Simulation summary

According to HSE06 on r²SCAN geometries, a Ga atom (bonded to 4 O at 1.82 to 1.89 Å) in In-Ga-O in the amorphous phase (In:Ga at. ratio 1:5) (quenched sample no. 3, free of defects) (remark: such values missed their lab check; a learned potential made the glass) has a quadrupole coupling C_Q of ⁷¹Ga of -19.1 MHz.
According to r2SCAN, a Ga atom (bonded to 5 O; 3.77 Å from the defect) at an O vacancy holding one H (charge +1; as H on metal; the missing O was bonded to 3 Ga; nearest metals Ga at 2.0 Å, Ga at 2.0 Å, Ga at 2.2 Å, Ga at 3.1 Å and Ga at 3.3 Å) in Ga$_2$O$_3$ in the amorphous state (remark: such values missed their lab check; a learned potential made the glass) has a quadrupole coupling C_Q of ⁷¹Ga of 28.9 MHz and a field-gradient asymmetry η of 0.86.
At the LAK on r²SCAN geometries level, a Ga atom (bonded to 5 O; 3.25 Å from the defect) at an O vacancy (charge +2; the missing O was bonded to 3 Ga; nearest metals Ga at 1.6 Å, Ga at 2.2 Å, Ga at 2.6 Å, Ga at 3.3 Å and Ga at 3.4 Å) in Ga-Zn-O in the amorphous phase (Ga:Zn at. ratio 5:1) (remark: such values missed their lab check; a learned potential made the glass; includes a lasting rearrangement of the glass) shows a quadrupole coupling C_Q of ⁷¹Ga of -26.8 MHz.
According to HSE06 on r²SCAN geometries, a Ga atom (bonded to 5 O; 3.36 Å from the defect) (the higher in coupling of 2 such) at an O vacancy holding one H (charge -1; as H on metal; the missing O was bonded to 2 In and 2 Ga; nearest metals In at 1.8 Å, Ga at 2.0 Å, In at 2.1 Å, Ga at 2.5 Å and Ga at 3.7 Å) in In-Ga-O in the amorphous phase (In:Ga at. ratio 1:2) (remark: such values missed their lab check; a learned potential made the glass; metals trap two of the electrons, and in HSE06 such forms are almost never as stable as charge +1) has a quadrupole coupling C_Q of ⁷¹Ga of -10.3 MHz.
At the HSE06 on r²SCAN geometries level, a Ga atom (bonded to 5 O; 3.54 Å from the defect) at an O vacancy holding one H (charge +1; as H on metal; the missing O was bonded to 1 In, 2 Ga and 1 Zn; nearest metals Ga at 2.0 Å, Zn at 2.1 Å, In at 2.3 Å, Ga at 2.4 Å and Ga at 3.4 Å) in amorphous In-Ga-Zn oxide (In:Ga:Zn = 2:3:1) (remark: such values missed their lab check; a learned potential made the glass; includes a lasting rearrangement of the glass) shows a quadrupole coupling C_Q of ⁷¹Ga of -7.4 MHz.
At the r2SCAN level, a Ga atom (bonded to 5 O; 3.54 Å from the defect) at interstitial H (charge +1; as a hydroxyl; nearest metals Ga at 2.4 Å, Zn at 2.4 Å, Ga at 2.7 Å, Ga at 2.7 Å and Zn at 2.9 Å) in Ga-Zn-O in the amorphous phase (Ga:Zn at. ratio 1:1) (remark: such values missed their lab check; a learned potential made the glass; includes a lasting rearrangement of the glass) shows a quadrupole coupling C_Q of ⁷¹Ga of 24.4 MHz and a field-gradient asymmetry η of 0.24.
At the HSE06 on r²SCAN geometries level, a Ga atom (bonded to 6 O; to 4 O without the defect; 2.66 Å from the defect) at interstitial H (charge -1; as a hydroxyl; nearest metals Ga at 2.5 Å, Ga at 2.7 Å, Ga at 3.1 Å, Ga at 3.3 Å and Ga at 3.3 Å) in amorphous Ga-Zn oxide (Ga:Zn = 2:1) (remark: such values missed their lab check; a learned potential made the glass; metals trap two of the electrons; includes a lasting rearrangement of the glass) shows a quadrupole coupling C_Q of ⁷¹Ga of -21.9 MHz.
According to HSE06 on r²SCAN geometries, a Ga atom (bonded to 4 O; 3.65 Å from the defect) at interstitial H (charge -1; as a hydroxyl; nearest metals Zn at 2.5 Å, Ga at 2.5 Å, Zn at 2.5 Å, Ga at 2.7 Å and Zn at 3.0 Å) in a-In–Ga–Zn–O with cation ratio In:Ga:Zn = 1:3:6 (remark: such values missed their lab check; a learned potential made the glass; metals trap two of the electrons, and in HSE06 such forms are almost never as stable as charge +1; includes a lasting rearrangement of the glass) has a quadrupole coupling C_Q of ⁷¹Ga of -11.4 MHz.
At the r2SCAN level, a Ga atom (bonded to 4 O; 2.84 Å from the defect) at an O vacancy (charge +2; the missing O was bonded to 1 In and 2 Ga; nearest metals Ga at 2.2 Å, Ga at 2.3 Å, In at 2.5 Å, Ga at 2.8 Å and Ga at 3.6 Å) in In-Ga-O in the amorphous phase (In:Ga at. ratio 1:1) (remark: such values missed their lab check; a learned potential made the glass) shows a quadrupole coupling C_Q of ⁷¹Ga of 8.0 MHz and a field-gradient asymmetry η of 0.74.
According to LAK on r²SCAN geometries, a Ga atom (bonded to 4 O; 3.29 Å from the defect) at interstitial H (charge -1; as a hydroxyl; nearest metals Ga at 2.4 Å, Ga at 2.5 Å, In at 2.6 Å, In at 2.9 Å and Ga at 3.3 Å) in a-In–Ga–Zn–O with cation ratio In:Ga:Zn = 3:2:1 (remark: such values missed their lab check; a learned potential made the glass; metals trap two of the electrons, and in HSE06 such forms are almost never as stable as charge +1) has a quadrupole coupling C_Q of ⁷¹Ga of -9.3 MHz.
At the HSE06 on r²SCAN geometries level, a Ga atom (bonded to 4 O at 1.82 to 1.93 Å) in amorphous In-Ga oxide (In:Ga = 2:1) (defect-free, quenched sample 4) (remark: such values missed their lab check; a learned potential made the glass) shows a quadrupole coupling C_Q of ⁷¹Ga of -18.8 MHz.
According to r2SCAN, a Ga atom (bonded to 4 O; to 5 O without the defect; 2.92 Å from the defect) at an O vacancy holding two H (charge +2; as one H on metal and a hydroxyl; the missing O was bonded to 1 In, 1 Ga and 1 Zn; nearest metals Ga at 2.0 Å, In at 2.2 Å, Zn at 2.2 Å, Ga at 3.2 Å and Ga at 3.8 Å) in a-In–Ga–Zn–O with cation ratio In:Ga:Zn = 1:4:1 (remark: such values missed their lab check; a learned potential made the glass) has a quadrupole coupling C_Q of ⁷¹Ga of 33.8 MHz and a field-gradient asymmetry η of 0.41.
At the HSE06 on r²SCAN geometries level, a Ga atom (bonded to 4 O at 1.79 to 1.88 Å) in Ga-Zn-O in the amorphous phase (Ga:Zn at. ratio 1:2) (quenched sample no. 3, free of defects) (remark: such values missed their lab check; a learned potential made the glass; the sign means little, as η is near 1) shows a quadrupole coupling C_Q of ⁷¹Ga of -15.2 MHz.
At the LAK on r²SCAN geometries level, a Ga atom (bonded to 4 O; 3.92 Å from the defect) at an O vacancy (charge 0; the missing O was bonded to 3 In; nearest metals In at 1.9 Å, In at 1.9 Å, In at 2.3 Å, Zn at 3.5 Å and Zn at 3.5 Å) in a-In–Ga–Zn–O with cation ratio In:Ga:Zn = 3:1:2 (remark: such values missed their lab check; a learned potential made the glass) shows a quadrupole coupling C_Q of ⁷¹Ga of 9.8 MHz.
According to LAK on r²SCAN geometries, a Ga atom (neighbours O at 1.89, 1.90, 1.93 and 2.25 Å; H at 1.62 Å; nearest metal Zn at 2.91 Å; 1.62 Å from the defect) at an O vacancy holding two H (charge 0; as two H on metals; the missing O was bonded to 2 Ga and 1 Zn; nearest metals Ga at 1.7 Å, Zn at 2.6 Å, Ga at 2.6 Å, Ga at 3.1 Å and Ga at 3.1 Å) in a-In–Ga–Zn–O with cation ratio In:Ga:Zn = 1:2:1 (remark: such values missed their lab check; a learned potential made the glass; includes a lasting rearrangement of the glass) has a quadrupole coupling C_Q of ⁷¹Ga of 25.8 MHz and a field-gradient asymmetry η of 0.38.
At the LAK on r²SCAN geometries level, a Ga atom (bonded to 4 O; 3.42 Å from the defect) at interstitial H (charge +1; as a hydroxyl; nearest metals In at 2.5 Å, In at 2.5 Å, In at 2.7 Å, Zn at 3.0 Å and In at 3.3 Å) in amorphous In-Ga-Zn oxide (In:Ga:Zn = 2:1:2) (remark: such values missed their lab check; a learned potential made the glass) shows a quadrupole coupling C_Q of ⁷¹Ga of 7.9 MHz.